Simulation summary

When NaBe$_4$As$_3$ (space group P4/mmm, No. 123) is calculated with PBEsol (remark: doubtful: the cell is unstable against strain in DFT), the elastic stiffness coefficient c$_{11}$ is 151.6 GPa, the elastic stiffness coefficient c$_{12}$ is 3.74 GPa, the elastic stiffness coefficient c$_{13}$ is 18.15 GPa, the elastic stiffness coefficient c$_{33}$ is 77.12 GPa and the elastic stiffness coefficient c$_{44}$ is -4.84 GPa. When TiAgCuSn (space group F-43m, No. 216) is calculated with PET-OMat-S (machine-learned potential), the elastic stiffness coefficient c$_{11}$ is 85.97 GPa, the elastic stiffness coefficient c$_{12}$ is 108.6 GPa and the elastic stiffness coefficient c$_{44}$ is 31.69 GPa. We ran PBEsol on RuAuZnSn (space group F-43m) (remark: doubtful: the cell is unstable against strain in DFT) and found that its elastic stiffness coefficient c$_{11}$ is 127.2 GPa, its elastic stiffness coefficient c$_{12}$ is 174.8 GPa and its elastic stiffness coefficient c$_{44}$ is 42.38 GPa. We ran PBEsol on Co$_3$Ag$_3$O$_4$ (space group R-3m, No. 166) (remark: not the ground state; doubtful) and found that its elastic stiffness coefficient c$_{11}$ is 44.85 GPa, its elastic stiffness coefficient c$_{12}$ is 44.80 GPa, its elastic stiffness coefficient c$_{13}$ is 20.05 GPa, its elastic stiffness coefficient c$_{33}$ is 58.46 GPa and its elastic stiffness coefficient c$_{44}$ is 5.08 GPa.